Sr2CuO3 (space group #71) / r²SCAN / magnetic moment per atom: 0.00 μB/atom
BaMn2AsP (space group #107) / r²SCAN / atomic volume: 22.3 Å3/atom
NbPt9In2 (space group #123) / r²SCAN / 5p orbital population per In atom (occupied states): 2.1 / band center ε_5p − EF of occupied In states: -4.79 eV
Rb2Er2TeS6 (space group #12) / r2SCAN+rVV10 shifted to the HSE06 gap (remark: 4f levels left out) / direct absorption onset at α = 1 μm⁻¹: 3.15 eV / computed onset–gap separation (E_onset − E_gap): 0.03 eV / direct absorption onset at α = 10 μm⁻¹: 3.17 eV / direct absorption coefficient at 589 nm: 0.00 per μm / ideal solar cell efficiency η (thickness L = 0.5 μm, direct absorption): 3.1 %
NpSeI (space group #59) / r2SCAN+rVV10 / atomic volume: 37.7 Å3/atom
CN3SO2F3 (space group #14) / r2SCAN + spin-orbit coupling / spin-orbit-induced spin splitting in the valence band: 0.00 meV / spin-splitting coefficient αVB: 0.00 eV Å / spin splitting ΔCB: 0.00 meV / conduction-band spin-splitting constant α: 0.00 eV Å
Ca5PbS6 (space group #12) / r2SCAN shifted to the HSE06 gap / direct absorption onset at α = 1 μm⁻¹: 3.88 eV / computed onset–gap separation (E_onset − E_gap): 0.54 eV / direct absorption onset at α = 10 μm⁻¹: 4.47 eV / direct absorption coefficient at 589 nm: 0.00 per μm / ideal solar cell efficiency η (thickness L = 0.5 μm, direct absorption): 0.2 %
Fe3W(PO4)6 (space group #146) / r2SCAN+U / elastic stiffness C15: 3.9 GPa
Pd2Pt8Al (space group #71) / r²SCAN / ε1 at 633 nm: -19 / imaginary part of the dielectric function at 633 nm: 25
Y2HfInN (space group #123) / r²SCAN / ε1 at 633 nm: 5.5 / imaginary part of the dielectric function at 633 nm: 23
SrZnGa2Si (space group Imm2) / r²SCAN / closest Ga–Si contact distance: 2.46 Å / closest Zn–Si contact distance: 2.57 Å / dNN(Ga–Ga): 2.58 Å / closest Sr–Si contact distance: 3.34 Å
Mg7Bi (space group #187) / r²SCAN / dNN(Mg–Mg): 3.11 Å / closest Mg–Bi contact distance: 3.21 Å
Tl2PbGeBr6 (space group #14) / r2SCAN+rVV10 / average QTAIM charge of Tl: 0.70 e / average QTAIM charge of Pb: 1.18 e / average QTAIM charge of Ge: 1.02 e / average QTAIM charge of Br: -0.60 e
CaNi5 (space group #191) / r²SCAN / bulk resistivity times mean free path along the axis where the product is largest: 11.8 ×10⁻¹⁶ Ω m² / spin polarisation of the current: 17 %
Hg3Se2Br2 (space group #12) / r2SCAN+rVV10 shifted to the HSE06 gap / index of refraction for b-polarized light (589 nm): 2.64 / refractive index at 589 nm at 20° to the c axis: 2.64 / refractive index at 589 nm for light polarized at 21° to a: 2.67
CoP2O6 (space group #15) / r2SCAN+U / mean Co spin moment together with the spin it induces in its surroundings: 3 μ_B
MnPdAu2 (space group #119) / r²SCAN / energy width ΔE of the hyperbolic window: 0.00 eV / average interband contribution to Im(ε) in the 800–2500 nm range: 18
Mn2Al5 (space group #194) / r²SCAN / mean Bader basin volume V_Bader of Mn: 21.9 Å^3 / mean Bader basin volume V_Bader of Al: 11.7 Å^3
K3NpPu2O9 (space group #8) / r2SCAN+U / computed direct band gap: 1.41 eV / computed Eg (with SOC): 1.14 eV
Bi4Po3S3 (space group #160) / r2SCAN+rVV10 / 6s orbital population per Bi atom (occupied states): 2.0 / Bi 6s-band center vs. VBM (occupied states): -10.55 eV / 6p orbital population per Bi atom (occupied states): 2.5 / 6p orbital population per Po atom (occupied states): 4.2 / Po 6p-band center vs. VBM (occupied states): -2.10 eV / 3p orbital population per S atom (occupied states): 4.7
ScTiSb (space group #129) / r²SCAN (remark: metallic, and in good metals electrons carry most of the heat) / Pugh's ratio B/G: 1.97 / longitudinal speed of sound: 5.30 km/s / shear wave velocity: 2.92 km/s / Debye sound velocity vD: 3.25 km/s / θD: 351 K / lower limit of lattice thermal conductivity: 0.81 W/m-K
AgSeS (space group #10) / r²SCAN / unscreened Drude ħω_p: 4.54 eV / lowest principal unscreened plasma frequency: 4.09 eV / lowest bulk plasmon energy: 1.94 eV / extent of the optically clear region above the plasmon energy: 0.00 eV / total solar absorptance of an opaque surface: 51 % / visible light transmittance of a 10 nm film: 81 %
Rb2BiWO4(PO4) (space group #73) / HSE / computed direct band gap: 5.47 eV / computed Eg (with SOC): 4.69 eV / computed direct gap Eg,dir with spin-orbit coupling included: 4.79 eV
Mg5Se4S (space group Immm) / r2SCAN + spin-orbit coupling / spin-orbit-induced spin splitting in the valence band: 0.00 meV / spin-splitting coefficient αVB: 0.00 eV Å / spin splitting ΔCB: 0.00 meV / conduction-band spin-splitting constant α: 0.00 eV Å
Cr5FeIr6 (space group Immm) / r²SCAN / ωp: 3.76 eV / √⟨v_F²⟩: 2.82 ×10⁵ m/s / λ × ρ0: 10.8 ×10⁻¹⁶ Ω m² / minimum plasma energy ħω_p: 3.14 eV / maximum plasma energy ħω_p: 4.67 eV / ρλ product along the best axis: 7.24 ×10⁻¹⁶ Ω m²
Y5Bi2Sb2 (space group #64) / r2SCAN+rVV10 / ωp: 1.73 eV / √⟨v_F²⟩: 2.47 ×10⁵ m/s / λ × ρ0: 43.9 ×10⁻¹⁶ Ω m² / minimum plasma energy ħω_p: 1.67 eV / maximum plasma energy ħω_p: 1.82 eV / ρλ product along the best axis: 38.8 ×10⁻¹⁶ Ω m²
Sr3CrSn2O9 (space group C2/m), 119Sn Mössbauer spectrum / r²SCAN / isomeric shift of Sn referred to CaSnO3 or SnO2: -0.03 mm/s / Sn Mössbauer ΔEQ: 0.23 mm/s / main component Vzz of the EFG tensor at Sn: -2.72 ×10²¹ V/m² / quadrupole asymmetry parameter for tin: 0.25
Mg2Ti2Ir3 (space group #166) / r²SCAN / atomic volume: 16.7 Å3/atom
Ag2ZnGaS4 (space group #82) / r²SCAN / unscreened Drude ħω_p: 2.09 eV / lowest principal unscreened plasma frequency: 1.95 eV / lowest bulk plasmon energy: 1.39 eV / extent of the optically clear region above the plasmon energy: 0.00 eV / total solar absorptance of an opaque surface: 77 % / visible light transmittance of a 10 nm film: 89 %
K3Ho3US8 (space group R-3m) / r2SCAN+rVV10 / formation enthalpy: -2.11 eV atom⁻¹
C7NBrF4 (space group #33) / r2SCAN+rVV10 / c-axis hole effective mass: 4.0 m0 / b-axis hole effective mass: 4.1 m0 / a-axis hole effective mass: 12 m0
C4H7NO4 (space group #15) / r2SCAN+rVV10 / closest H–N contact distance: 1.03 Å / closest H–O contact distance: 1.04 Å / closest C–H contact distance: 1.09 Å / closest C–O contact distance: 1.23 Å